DFT results

| compound | case | method | remark | shortest Al-Ru distance from the solute [Å] | shortest Al-N distance from the solute [Å] | closest Al-Al separation at the solute atom [Å] | Bader charge of solute Al [e] | V_Vor(Al solute) [Å3] |
|---|---|---|---|---|---|---|---|---|
| Al at the coincidence interface of Ru(0001) with N-terminated wurtzite AlN(000-1) | most stable site, one solute atom per 0.76 nm², matched at 4:3 surface cells, rotated by 30°, AlN strained by 0.5% and 0.5% | r2SCAN meta-GGA | an idealized interface, with no sites tried inside the AlN | 2.50 | 2.74 | 3.17 | 2.05 | 13.7 |